With r2SCAN with HSE06 band edges, we obtain for Yb3Si5 on GaAs(110) (remark: this method failed a lab check: a barrier's change between two contacts on one III–V crystal; this method failed a lab check: a barrier's change between two nitrides or other such compounds on Si or Ge) an electron barrier of 0.49 eV and a hole barrier of 0.73 eV.
Calculations on Ru2B3 on GaN(10-10) with r2SCAN meta-GGA yield an interface energy of 2.00 J/m².
Calculations on a film of cubic HfO2(111) on 1L-WS2 with r2SCAN+rVV10 (remark: it rests on a soft mode; an idealized interface; this method failed its lab check) yield an inverse interface capacitance with relaxed ions of 11.2 m²/F and an added equivalent oxide thickness with relaxed ions of 3.9 Å.
Calculations on an a-BaO/1L-WS2 stack with dielectric-dependent PBE0 (remark: a learned potential made the glass; this method failed its lab check) yield a calculated insulator gap of 3.697 eV.
With r2SCAN+rVV10, we obtain for a film of cubic Co2FeSi(110) on monoclinic Ga2Se3(010) (remark: this method failed a lab check: work of separation) a work of separation of 1.46 J/m².
Calculations on P3121 Te(10-10) on Fd-3m Ge(100) with r2SCAN+rVV10 with HSE06 band edges yield a valence offset (film less substrate) of -0.16 eV and a conduction offset (film less substrate) of -0.42 eV.
Calculations on I4/mmm Pt2Si(101) on C2/m As2Te3(001) with r2SCAN+rVV10 with HSE06 band edges (remark: this method failed a lab check: a barrier's change between two metals on one substrate) yield an electron barrier of 0.20 eV and a hole barrier of 0.47 eV.
With r2SCAN with HSE06 band edges, we obtain for Ti5Si3 on InGaAs2(110) (remark: this method failed a lab check: a barrier's change between two contacts on one III–V crystal; this method failed a lab check: a barrier's change between two nitrides or other such compounds on Si or Ge) an electron barrier of -0.38 eV and a hole barrier of 0.89 eV.
With r2SCAN with HSE06 band edges, we obtain for c-BN(110) covered by Ag3Sn (remark: this method failed its lab check) an electron barrier of 1.83 eV and a hole barrier of 3.95 eV.
Calculations on Pnma BeAl2O4(101) on C2/c LaNbO4(010) with r2SCAN+rVV10 yield a work of separation of 1.92 J/m², a shortest distance across of 1.59 Å and an interface dipole of 0.97 eV.
Calculations on IrSn2 on InAlP2(110) with r2SCAN with HSE06 band edges (remark: this method failed its lab check) yield an electron barrier of 1.20 eV and a hole barrier of 1.04 eV.
Calculations on an a-Al0.7Ta0.3O1.8/4H-SiC stack with dielectric-dependent PBE0 (remark: a learned potential made the glass) yield a calculated insulator gap of 6.644 eV.
Calculations on cubic PbTe(110) on a hexagonal Si3N4(10-10) substrate with r2SCAN+rVV10 with HSE06 band edges yield a valence offset (film less substrate) of 1.45 eV.
With HSE06 with spin–orbit coupling, we obtain for the Si0.09375Ge0.90625/Si heterojunction on Si(001) an electron barrier from the first layer into the second of -0.343 eV, a hole barrier from the first layer into the second of 0.953 eV, a calculated first layer's gap of 0.513 eV and a calculated second layer's gap of 1.123 eV.
Calculations on crystalline MoC on amorphous HfSiO4 with r2SCAN meta-GGA (remark: a learned potential made the glass; this method failed its lab check) yield an effective work function of 4.758 eV.
Calculations on hexagonal Ru(0001) on top of cubic CaS(100) with r2SCAN+rVV10 with HSE06 band edges (remark: this method failed a lab check: a barrier's change between two metals on one substrate) yield an electron barrier of 0.50 eV and a hole barrier of 2.89 eV.